Relaxed structures from a DFT study of the reaction MoI4* → MoI3* + I* on Si-terminated tetragonal MoSi2(112) precovered with 4.0 N(CH3)2 per nm²

They can include metastable forms and reference structures, such as a clean host or a free molecule. Learned potentials proposed many of the starting structures, and made any amorphous part.

A slab (C10H30Mo24N5Si60), relaxed in rev-vdW-DF2 with the first 48 atoms held:
129
Lattice="12.8556 0 0 -3.222 9.6417 0 0 0 27.5" pbc="T T F"
Si 3.178 3.18 6
Si 9.606 3.18 6
Si -0.039 6.394 6
Si 6.389 6.394 6
Si 3.172 9.608 6
Si 9.6 9.608 6
Si 5.609 2.397 6.673
Si 12.036 2.397 6.673
Si 2.392 5.611 6.673
Si 8.82 5.611 6.673
Si -0.825 8.825 6.673
Si 5.603 8.825 6.673
Mo 1.581 1.583 7.321
Mo 8.009 1.583 7.321
Mo 4.793 4.797 7.321
Mo 11.22 4.797 7.321
Mo 1.576 8.011 7.321
Mo 8.004 8.011 7.321
Si 3.982 0.769 7.968
Si 10.41 0.769 7.968
Si 0.765 3.983 7.968
Si 7.193 3.983 7.968
Si 3.977 7.197 7.968
Si 10.404 7.197 7.968
Si 3.196 3.199 8.641
Si 9.624 3.199 8.641
Si -0.02 6.413 8.641
Si 6.407 6.413 8.641
Si 3.191 9.627 8.641
Si 9.619 9.627 8.641
Mo 5.597 2.385 9.289
Mo 12.024 2.385 9.289
Mo 2.38 5.599 9.289
Mo 8.808 5.599 9.289
Mo -0.836 8.813 9.289
Mo 5.591 8.813 9.289
Si 1.57 1.571 9.937
Si 7.997 1.571 9.937
Si 4.781 4.785 9.937
Si 11.209 4.785 9.937
Si 1.564 7.999 9.937
Si 7.992 7.999 9.937
Si 4 0.787 10.609
Si 10.428 0.787 10.609
Si 0.784 4.001 10.609
Si 7.212 4.001 10.609
Si 3.995 7.215 10.609
Si 10.423 7.215 10.609
Mo 3.182 3.199 11.255
Mo 9.631 3.173 11.252
Mo -0.016 6.404 11.265
Mo 6.404 6.415 11.263
Mo 3.2 9.622 11.254
Mo 9.603 9.634 11.265
Si 12.022 2.409 11.849
Si 5.596 8.842 11.831
Si 5.617 2.41 11.864
Si 2.4 5.608 11.86
Si 8.826 5.62 11.861
Si -0.816 8.832 11.864
Si 1.62 1.579 12.714
Si 8.019 1.569 12.743
Si 8.01 7.986 12.73
Si 4.781 4.77 12.77
Si 11.224 4.785 12.76
Si 1.576 8.003 12.758
Mo 4.019 0.799 13.116
Mo 7.242 4.007 13.134
Mo 3.994 7.214 13.142
Mo 10.432 7.215 13.125
Mo 10.455 0.797 13.238
Mo 0.815 4.037 13.19
Si 9.628 3.169 13.812
Si -0.043 6.39 13.85
Si -3.159 9.538 13.829
Si 3.184 9.586 13.827
Si 3.217 3.138 13.858
Si 6.435 6.281 13.858
Si -0.523 2.281 14.294
Si 5.81 8.555 14.254
Si 5.832 2.308 14.464
Si 9.091 5.513 14.489
Si 2.541 5.615 14.509
Si -0.574 8.748 14.48
N 6.567 9.562 15.525
H 8.216 1.33 15.767
H 8.165 8.182 15.769
H 1.743 1.214 16.107
N 5.789 2.336 16.22
N 9.11 5.502 16.229
N -0.589 8.946 16.223
H 5.566 4.433 16.26
N 2.466 5.618 16.254
H 10.399 7.157 16.33
C 9.008 0.851 16.354
H 7.919 3.776 16.434
H 0.967 4.146 16.374
H 3.927 7.116 16.42
C 7.601 8.921 16.354
H 5.829 0.243 16.492
H 0.467 7.181 16.628
H 11.518 0.045 16.737
H 9.679 1.632 16.748
C 1.924 0.41 16.838
C 5.313 3.548 16.865
C 5.556 1.16 17.036
H 4.212 3.525 16.993
C 8.522 4.46 17.046
C 1.63 4.724 17.034
C 9.971 6.386 16.986
C 3.322 6.463 17.067
H 8.553 0.315 17.207
C 0.013 8.027 17.164
H 7.133 8.407 17.215
H 0.944 0.091 17.254
H 4.496 1.075 17.334
H 10.804 5.822 17.452
H 9.31 3.872 17.56
H 2.239 4.011 17.626
H 2.508 0.84 17.673
H 1.002 5.29 17.749
H 4.005 5.861 17.697
H 2.722 7.101 17.745
H 7.872 4.896 17.83
H 9.41 6.883 17.804
H 0.81 8.524 17.752
H 5.77 3.663 17.865
H -0.725 7.631 17.888
H 6.164 1.209 17.961
